1. GeH4 adsorbed on a bare GaN(10-10) slab, associative (non-dissociative) adsorption at 1.01 nm⁻²: r2SCAN+rVV10 (remark: at best metastable, as a reacted form is lower in r2SCAN+rVV10) deformation energy of the surface 0.04 eV, deformation energy of the adsorbate 0.06 eV, interaction energy of the deformed adsorbate and surface -0.61 eV, nonlocal dispersion term of the adsorption energy -0.19 eV, zero-point energy change on adsorption 0.03 eV, highest harmonic wavenumber of the adsorbate 2214 cm-1
2. HfO2/SiO2 on Si0.75Ge0.25(001) strained to Si, O atom (bonded to 2 Si at 1.61 to 1.63 Å with an angle of 159°; 2.3 Å from the defect's centre; 0.1 Å into the Si0.75Ge0.25 from the Si0.75Ge0.25/SiO2 interface at the channel's lower face) at a Si dangling bond (backed by two Ge and one O) with added S (charge 0; spin moment 1 μB; 0.8 Å into the amorphous SiO2 from the Si0.75Ge0.25/SiO2 interface at the channel's lower face) in a stack: HSE06 ΔSCF (remark: atoms' shifts narrowly missed their lab check; one small model of the interface; the alloy is an ordered stand-in; the mean of any spin-split line; includes this model's interface dipole) core-level O 1s binding-energy shift (relative to the mean line inside the amorphous SiO2 on the channel's upper face without the defect) -1.76 eV
3. baddeleyite-type HfO2, complex of hafnium-site calcium and a vacancy on the oxygen sublattice, at the O site with 3 Hf neighbors (average distance 2.08 Å), spin moment 0 μB in the +2 charge state and 1 μB in the +1 charge state, with the +1 charge state in a metastable structure: HISS (remark: one charge is never the lowest (negative U); the host also self-traps holes; such values missed their lab check) emission width at 0 K (hole capture at charge +1) 0.52 eV
4. HfO4Zr [Pc], complex of hafnium-site gallium and zirconium-site yttrium, polar orthorhombic phase, Hf and Zr in alternate (001) planes, charge -1, spin 1/2, about C1 symmetry, nucleus: Hf with 7 O at 2.03 to 2.28 Å, 4.58 Å from the atom with the most spin: HSE06 hybrid DFT (remark: this charge is never the stable one; the isotropic part lacks core polarization) isotropic ¹⁷⁷Hf hyperfine coupling a 3.96 MHz, axial ¹⁷⁷Hf hyperfine coupling b (A∥ = a + 2b) 1.07 MHz
5. 0.8 O per nm² adsorbed on fully H-capped Ge(111) (one H on every topmost Ge), reaction H2O(g) → O(surface) + H2(g), surface area of 1.25 nm² per cell: HSE06//r2SCAN+rVV10 (remark: r2SCAN+rVV10 missed its lab check on metals) mean reaction energy (from zero up to this coverage) 0.17 eV
6. Cu-on-Mo substitution at the tetragonal-MoSi2(110)/3C-SiC(111) coincidence interface, Si-terminated on the SiC side, substitutional on Mo (1.2 Å from the interface plane, one solute per 0.71 nm²), 4:9 commensurate cells, misorientation 0.1°, SiC strains -2% and -2.3%: r2SCAN meta-GGA (remark: not checked against measurements; an idealized interface, with no sites tried inside the SiC) segregation energy from a substitutional site in bulk MoSi2 (negative if bound) -1.91 eV
7. clean silicon (001) 2×1 surface under an equibiaxial in-plane strain of +3.0%, neutral Bi atom on Si's site, A = 2.51 nm² per surface cell: r2SCAN+rVV10 (remark: this method missed its lab check; a bare dimer is flat rather than buckled in some state; a structure isn't fully relaxed; includes a rearrangement of the surface; on this stretched face a flat dimer may be lower; the reference has a trapped carrier, so it depends on that one's depth) segregation energy from the ninth atomic layer to the third atomic layer (under a dimer row) (negative if favourable) -0.11 eV
8. rhombohedral YOF [R-3m], As on F's site: DD-RSH-CAM (remark: an unsure finite-size correction; the host's gap may be too wide) transition level above valence band (+6/+4) 3.19 eV, transition level below conduction band (+6/+4) 5.34 eV